Simulation summary

formula & case & theory & remark & result \\
\hline
gaseous GeCpMe3 & name: (cyclopentadienyl)trimethylgermane & r²SCAN-D4//ωB97X-D3(BJ) & not checked against measurements & vertical ionization potential 7.86 eV; adiabatic ionization energy 7.43 eV \\
gaseous SiPhF3 & name: trifluoro(phenyl)silane & PBE0-D3(BJ)//ωB97X-D3(BJ) & not checked against measurements & vertical ionization potential 9.73 eV; adiabatic ionization energy 9.42 eV \\
gaseous GeEt2Cl2 & name: dichlorodiethylgermane & r²SCAN-D4//ωB97X-D3(BJ) & not checked against measurements & vertical ionization potential 9.55 eV; adiabatic ionization energy 9.08 eV; AEA 0.79 eV; vertical detachment energy of the anion 2.62 eV \\
gaseous Ru(dmbd)(CO)2 & name: dicarbonyl(2,3-dimethylbutadiene)ruthenium & B2GP-PLYP-D3(BJ)//ωB97X-D3(BJ) & not checked against measurements & vertical ionization potential 8.08 eV; adiabatic ionization energy 7.19 eV; EA_vert 0.92 eV; AEA 1.25 eV; vertical detachment energy of the anion 1.48 eV \\
gaseous Se(SiMe3)Cl & name: chloro(trimethylsilyl)selenium & CCSD(T)//ωB97X-D3(BJ) & not checked against measurements & vertical ionization potential 8.71 eV; adiabatic ionization energy 8.45 eV; EA_vert 0.31 eV; AEA 1.75 eV; vertical detachment energy of the anion 3.06 eV \\
gaseous RuO2I & name: iododioxoruthenium & PBE0-D3(BJ)//ωB97X-D3(BJ) & not checked against measurements & vertical ionization potential 9.72 eV; AEA 3.33 eV \\
gaseous ZrEtCl2 & name: dichloro(ethyl)zirconium & ωB97M-V//ωB97X-D3(BJ) & not checked against measurements & vertical ionization potential 6.90 eV; adiabatic ionization energy 6.78 eV; EA_vert 0.51 eV \\
gaseous As(CF3) & name: (trifluoromethyl)arsenic & CCSD(T)//ωB97X-D3(BJ) & not checked against measurements & vertical ionization potential 10.03 eV; adiabatic ionization energy (AIE) including structural rearrangement of the cation 8.72 eV; EA_vert 1.62 eV; AEA 1.74 eV; vertical detachment energy of the anion 1.85 eV \\
gaseous SiF2(NH3) & name: amminedifluorosilicon & CCSD(T)//ωB97X-D3(BJ) & not checked against measurements & vertical ionization potential 8.85 eV; adiabatic ionization energy 8.01 eV \\
gaseous HfH & name: hafnium monohydride & r²SCAN-D4//ωB97X-D3(BJ) & not checked against measurements; includes a large, rough spin-orbit shift & vertical ionization potential 6.84 eV; adiabatic ionization energy 6.78 eV \\
gaseous SnPhCl3 & name: trichloro(phenyl)tin & PBE0-D3(BJ)//ωB97X-D3(BJ) & not checked against measurements & vertical ionization potential 9.75 eV; adiabatic ionization energy 9.42 eV; EA_vert 0.47 eV; AEA 1.90 eV; vertical detachment energy of the anion 3.27 eV \\
gaseous Si(O)Me2 & name: dimethyloxosilicon & PBE0-D3(BJ)//ωB97X-D3(BJ) & not checked against measurements & vertical ionization potential 9.64 eV; adiabatic ionization energy 9.26 eV; AEA 0.41 eV; vertical detachment energy of the anion 1.32 eV \\
gaseous LaCl2(OMe) & name: dichloro(methoxo)lanthanum & B2GP-PLYP-D3(BJ)//ωB97X-D3(BJ) & not checked against measurements & vertical ionization potential 10.33 eV; adiabatic ionization energy 9.47 eV; EA_vert 0.95 eV; AEA 1.03 eV; vertical detachment energy of the anion 1.16 eV \\
gaseous C6F6 & name: hexafluorobenzene & r²SCAN-D4//ωB97X-D3(BJ) & this method's mean absolute error is over its lab check's limit & vertical ionization potential 9.72 eV; AEA 0.64 eV \\
gaseous [CuI]2 & name: copper monoiodide dimer & PBE0-D3(BJ)//ωB97X-D3(BJ) & - & vertical ionization potential 8.65 eV \\
gaseous Ir(SiH3) & name: (silyl)iridium & ωB97M-V//ωB97X-D3(BJ) & not checked against measurements & vertical ionization potential 8.62 eV; adiabatic ionization energy (AIE) including structural rearrangement of the cation 7.09 eV; EA_vert 1.61 eV; AEA 1.77 eV; vertical detachment energy of the anion 1.86 eV \\
gaseous CaBr2 & name: calcium dibromide & CCSD(T)//ωB97X-D3(BJ) & not checked against measurements & vertical ionization potential 10.24 eV; adiabatic ionization energy 9.30 eV; EA_vert 0.94 eV; AEA 1.16 eV; vertical detachment energy of the anion 1.42 eV \\
gaseous SiMe(SH) & name: methyl(sulfanyl)silicon & B2GP-PLYP-D3(BJ)//ωB97X-D3(BJ) & not checked against measurements & vertical ionization potential 8.54 eV; adiabatic ionization energy 8.12 eV; EA_vert 0.28 eV; AEA 0.52 eV; vertical detachment energy of the anion 0.62 eV \\
gaseous InMe(iPr) & name: isopropyl(methyl)indium & r²SCAN-D4//ωB97X-D3(BJ) & not checked against measurements & vertical ionization potential 6.62 eV; adiabatic ionization energy 5.76 eV; EA_vert 0.80 eV; AEA 1.20 eV; vertical detachment energy of the anion 1.36 eV \\
gaseous Ru(acac)2(CO) & name: bis(acetylacetonato)(carbonyl)ruthenium & PBE0-D3(BJ)//ωB97X-D3(BJ) & not checked against measurements & vertical ionization potential 7.08 eV; adiabatic ionization energy 6.78 eV; AEA 1.04 eV; vertical detachment energy of the anion 1.98 eV \\
gaseous Si(NCO)2 & name: bis(isocyanato)silicon & ωB97M-V//ωB97X-D3(BJ) & not checked against measurements & vertical ionization potential 9.66 eV; adiabatic ionization energy 9.14 eV; EA_vert 0.81 eV; AEA 1.12 eV; vertical detachment energy of the anion 1.35 eV \\
gaseous AlH(OiPr) & name: hydrido(isopropoxo)aluminium & PBE0-D3(BJ)//ωB97X-D3(BJ) & not checked against measurements & vertical ionization potential 7.69 eV; adiabatic ionization energy 6.79 eV; EA_vert 0.72 eV; AEA 1.10 eV; vertical detachment energy of the anion 1.42 eV \\
gaseous AlMe(NHMe) & name: methyl(methylamido)aluminium & B2GP-PLYP-D3(BJ)//ωB97X-D3(BJ) & not checked against measurements & vertical ionization potential 7.14 eV; adiabatic ionization energy 6.27 eV; EA_vert 0.53 eV; AEA 0.88 eV; vertical detachment energy of the anion 1.14 eV \\
gaseous InCl2(dmp) & name: dichloro(3-dimethylaminopropyl)indium & B2GP-PLYP-D3(BJ)//ωB97X-D3(BJ) & not checked against measurements & vertical ionization potential 9.28 eV; adiabatic ionization energy 8.33 eV; AEA 0.60 eV; vertical detachment energy of the anion 2.23 eV \\